monoclinic SrC$_{2}$N$_{2}$Se$_{2}$ in C2/c, -3.6% uniaxial strain along [001], other dimensions held by PET-MAD-S 1.6 (machine-learned potential) → energy relative to the unstrained structure 3.985 meV atom⁻¹, σ (uniaxial, tension positive) -1.812 GPa